Simulation summary

alpha-quartz SiO₂ in P3₂21, boron-lithium pair (B(Si)–Liᵢ) by HSE06 → E_bind for Fermi energy at the valence band edge (positive means attraction) -0.01 eV, E_bind for Fermi energy at mid-gap (positive means attraction) 1.46 eV, E_bind for neutral pair from neutral constituents (positive means attraction) 7.00 eV
orthorhombic SrSnO₃ in Pnma, (100) facet, outermost layer O, subsurface SrSnO by r2SCAN → O surface-atom displacement along the outward normal, referenced to the slab center -0.19 angstrom
BiFeO₄ in I4₁md by r2SCAN → magnetization M 0.0 μB per atom
Mg₃Te₂Se in Cc, native magnesium interstitial (Mgᵢ) by r2SCAN+rVV10 with HSE06 band edges (remark: further charges may be stable) → (+2/+1) CTL above the VBM 2.52 eV, (+2/+1) CTL below the CBM 0.69 eV, (+1/0) CTL above the VBM 2.82 eV, (+1/0) CTL below the CBM 0.38 eV
K₇BaY₂B₁₅O₃₀ in R32, fluorine atom occupying an oxygen lattice site (FO), Wyck. 18f, x/a = 0.04, y/b = 0.15, z/c = 0.63 by r2SCAN with HSE06 band edges → emission bandwidth at 300 K for hole capture by a center of charge 0 1.14 eV
ordered Ga₀.₇₅Al₀.₂₅N in Cm, nickel atom occupying a gallium lattice site (NiGa), 2a site (0, 0, 0), most favorable growth conditions for the defect by r2SCAN with HSE06 band edges (remark: further charges may be stable) → defect formation energy E^f for a mid-gap Fermi level 3.31 eV
TaS5 in P21/m, (012) surface, ending in half a plane of S over S, Ta, S, S, S, half a plane of S and S by r2SCAN+rVV10 → specific surface energy 0.2 J/m2
LaY₀.₂₅V₀.₇₅O₃ in Pnma, chemically disordered alloy by HSE06 → calculated electronic band gap 2.6 eV
Cd₃BeS₄ in I4̄2m, sulfur on the cadmium site (SCd), 2a site (0, 0, 0), most favorable growth conditions for the defect by r2SCAN with HSE06 band edges (remark: further charges may be stable) → charge-state +4 formation energy (EF at the VB maximum) 0.88 eV, charge-state +3 formation energy (EF at the VB maximum) 0.43 eV, charge-state +2 formation energy (EF at the VB maximum) 0.81 eV, charge-state +1 formation energy (EF at the VB maximum) 1.03 eV, charge-state 0 formation energy (EF at the VB maximum) 1.71 eV, charge-state -1 formation energy (EF at the VB maximum) 3.58 eV
scheelite-type KIO₄, hydrogen interstitial defect (Hᵢ) by r2SCAN with HSE06 band edges → (+1/0) CTL above the VBM 2.79 eV, (+1/0) CTL below the CBM 1.65 eV, (0/−1) CTL above the VBM 2.85 eV, (0/−1) CTL below the CBM 1.59 eV
Heusler Cu₂HfAl in Fm3̄m, (100) facet, outermost layer 2 Cu, subsurface HfAl by r2SCAN → work function φ 4.6 eV
BaCrSeO₆ in C2, (101̄) facet, outermost layer O, subsurface BaCrSeO₃, from the bulk band edges by r2SCAN → E_vac − E_VBM 5.4 eV
SrGa₁₂O₁₉ magnetoplumbite, gallium vacancy (VGa), Wyckoff position 2a (0, 0, 0) by r2SCAN with HSE06 band edges (remark: further charges may be stable; By its imaginary polar vibration the perfect crystal would distort at 0 K, and these numbers are for the undistorted form) → unpaired electron count at charge +1 0.00, unpaired electron count at charge -1 0.00, unpaired electron count at charge -2 1, unpaired electron count at charge -3 0.00
Y₁₁Ni₄In₉ in Cmmm, (010) facet, outermost layer 2 Y, subsurface Y by r2SCAN → work function φ 3.1 eV
anatase (TiO₂), vacancy-hydrogen pair (V(Ti)–Hᵢ) by HSE06 (remark: the host may rearrange around v_Ti–H_i(0)) → metastable (0/−1) CTL above the VBM 1.93 eV, metastable (0/−1) CTL below the CBM 1.72 eV
hexagonal BN, hydrogen-hydrogen pair (Hᵢ–Hᵢ) by r2SCAN (remark: H_i–H_i(+2) is lower with its parts further apart) → E_bind for Hᵢ• + Hᵢ• -> (Hᵢ-Hᵢ)•• (positive means attraction) -1.03 eV